Computed values

MgCd3SeTe3 (Pmm2, no. 25), uniaxial [010] strain of +2%; r²SCAN; computed band gap 1.37 eV
NaMg2GaO4 (I-42m); r²SCAN; volume 12.3 Å³ per atom
H2CdO2 (Cm, no. 8); GW (G₀W₀@PBEsol); computed smallest direct gap 3.449 eV
SrLa2Au (P4mm, no. 99); SG4; formation energy -0.30 eV per atom
half-Heusler HfIrSb (F-43m); r²SCAN; density 13.12 g/cm³; mean distance to the nearest neighbour 2.725 Å; lattice constant a 6.293 Å; mean distance from the Hf site to its 4 nearest neighbours 2.725 Å
MgHg2ZnTe4 (Pmm2, no. 25); r2SCAN+rVV10+SOC; electron effective mass 0.06 electron masses
Ag2ZnSiS4 (Pmn21), -2% biaxial strain in the (001) plane; r²SCAN; longest distance from S to its first shell of neighbours 2.581 Å; strain normal to the (001) plane 1.616 %
TaPd (P4/nmm), -1.5% biaxial strain in the (001) plane; r²SCAN (remark: doubtful); mean Fermi velocity 4.810 10⁵ m/s
Mg2Cd4SeS3Te2 (P1, no. 1); PET-OMAD-S (machine-learned potential); formation energy -0.72 eV per atom
LiBeAs (P63/mmc, no. 194); HSE06; computed smallest direct gap 2.514 eV
Cu2O (Pn-3m), -1.5% uniaxial strain along [110]; r²SCAN (remark: without LO-TO splitting); highest zone-center phonon 649 cm⁻¹; vs observed: unstrained Cu2O (Pn-3m): highest zone-centre phonon = 79 meV (Γ4- (Γ15-) mode)
SrTe (P63/mmc, no. 194), uniaxial [11-20] strain of -2.4%; r²SCAN; mean transverse strain 0.623 %
B3AlSb4 (Pm, no. 6); r²SCAN (remark: without LO-TO splitting); highest zone-center phonon 586 cm⁻¹
MgZnGa (I4mm, no. 107); MACE-MPA-0 (machine-learned potential); formation energy -0.06 eV per atom
epsilon-InSe, uniaxial [0001] strain of +1.6%; LDA; volume 27.9 Å³ per atom
GaAlNAs (P2221), -2% biaxial strain in the (010) plane; r²SCAN (remark: doubtful: the average over energy may be far from the value at the Fermi level itself, and can even change the other way); density of states within about 0.2 eV of the Fermi level 0.149 states/eV per atom
Al2AsSb (P3m1, no. 156); GGA-PBEsol; bulk modulus 61 GPa
Sc3RhIn2 (P4/mmm, no. 123); r²SCAN; bulk modulus 87 GPa
Pb5S4Se (C2/m, no. 12); HSE06; computed band gap 0.84 eV
GaAl2B2P5 (R3m, no. 160); CAM-B3LYP; computed band gap 4.28 eV
CaZnGe (P4/nmm, no. 129); HSE06; bulk modulus 55 GPa
Y2Ag (I4/mcm, no. 140); GGA-PBEsol; formation energy -0.16 eV per atom
ZrTi3F8 (R3m, no. 160); rVV10 (remark: doubtful); electron effective mass 3.83 electron masses
SnSiO3 (R-3); evGW0@r2SCAN; computed band gap 3.57 eV
BaScAgS2Te (Cmcm, no. 63); GGA-PBEsol; formation energy -1.37 eV per atom
Mg6AlSn (P4/mmm, no. 123); OFR2; volume 20.9 Å³ per atom
CuAlTe2 (R-3m, no. 166); r²SCAN; formation energy -0.18 eV per atom
CaS2 (Immm, no. 71), using the BaS2 cell parameters; HSE06; computed band gap 1.83 eV
LaGaSi (Pmmm); rVV10; density of states within about 0.2 eV of the Fermi level 0.306 states/eV per atom
Y3AgAl3Si2 (P-62m, no. 189); LDA; volume 18.9 Å³ per atom
BiSAt (P21/m, no. 11); LDA; formation energy -0.44 eV per atom
Sr2HgI4 (R-3m, no. 166), using the Ca2HgI4 cell parameters; rVV10; computed band gap 2.72 eV